Crystal & Space group & System & Functional & Remark & BSE-calculated cross-section σ at the first peak of the oxygen K-edge NEXAFS spectrum [Mb] \\
\hline
K₄Hf₂O₂F₁₀ & C2/m, #12 & - & the Bethe-Salpeter equation for an X-ray absorption spectrum (on r²SCAN's bands) & - & 5.97 \\
BiBO₃ & R3̄c, #167 & - & the Bethe-Salpeter equation for an X-ray absorption spectrum (on r²SCAN's bands) & - & 2.31 \\
KOF & I4mm & - & the Bethe-Salpeter equation for an X-ray absorption spectrum (on r²SCAN's bands) & - & 7.69 \\
BiKO₂ & C2/c, #15 & - & the Bethe-Salpeter equation for an X-ray absorption spectrum (on r²SCAN's bands) & - & 2.29 \\
Ti3SnO8 & Immm & - & the Bethe-Salpeter equation for an X-ray absorption spectrum (on r²SCAN's bands) & at one of O's 3 sites & 1.39 \\
BeRuNOF5 & P-1 & - & the Bethe-Salpeter equation for an X-ray absorption spectrum (on r²SCAN's bands) & - & 6.86 \\
AlCs₂OHF₅ & C2/m, #12 & element: O & the Bethe-Salpeter equation for an X-ray absorption spectrum (on r²SCAN's bands) & - & 5.93 \\
NO₂SbF₆ & Cmmm, #65 & - & the Bethe-Salpeter equation for an X-ray absorption spectrum (on r²SCAN's bands) & - & 7.69 \\
Ca₂O₂F₂ & P1̄, #2 & - & the Bethe-Salpeter equation for an X-ray absorption spectrum (on r²SCAN's bands) & at one of O's 2 sites & 5.52 \\
OF₈S & Cc, #9 & - & the Bethe-Salpeter equation for an X-ray absorption spectrum (on r²SCAN's bands) & - & 10.42 \\
AgNO₃ & R3c, #161 & - & the Bethe-Salpeter equation for an X-ray absorption spectrum (on r²SCAN's bands) & - & 2.34 \\
OF₂ & Aea2, #41 & - & the Bethe-Salpeter equation for an X-ray absorption spectrum (on r²SCAN's bands) & - & 10.43 \\
ordered Hf₀.₈₇₅Zr₀.₁₂₅O₂ & P1, #1 & - & the Bethe-Salpeter equation for an X-ray absorption spectrum (on r²SCAN's bands) & at one of O's 16 sites & 1.69 \\
TaOCl₂ & C2/m, #12 & - & the Bethe-Salpeter equation for an X-ray absorption spectrum (on r²SCAN's bands) & - & 2.70 \\
AlNOF4 & Pc & - & the Bethe-Salpeter equation for an X-ray absorption spectrum (on r²SCAN's bands) & - & 9.53 \\
O₂NbF₆ & Immm, #71 & - & the Bethe-Salpeter equation for an X-ray absorption spectrum (on r²SCAN's bands) & - & 6.02 \\
K4(O2)F2 & Cmmm & - & the Bethe-Salpeter equation for an X-ray absorption spectrum (on r²SCAN's bands) & - & 5.41 \\
CsNaY₃O₂F₉ & Ama2, #40 & element: O & the Bethe-Salpeter equation for an X-ray absorption spectrum (on r²SCAN's bands) & - & 6.06 \\
SrO₂ & I4/mmm, #139 & - & the Bethe-Salpeter equation for an X-ray absorption spectrum (on r²SCAN's bands) & - & 5.54 \\
(NO)(PF6) & I213 & element: O & the Bethe-Salpeter equation for an X-ray absorption spectrum (on r²SCAN's bands) & - & 10.47 \\
cubic ZrO₂ & Fm3̄m, #225 & - & the Bethe-Salpeter equation for an X-ray absorption spectrum (on r²SCAN's bands) & - & 1.79 \\
Bi₄O₂F₁₀ & P1̄, #2 & - & the Bethe-Salpeter equation for an X-ray absorption spectrum (on r²SCAN's bands) & - & 5.49 \\
dry ice (CO₂) & - & - & the Bethe-Salpeter equation for an X-ray absorption spectrum (on r²SCAN's bands) & - & 6.24 \\